We ran hybrid DFT (HSE06) on Ga substituting for Al (next to 4 P) in Al4P3As (P-4m2) (1 in 16) and found that its energy of substitution is 0.45 eV.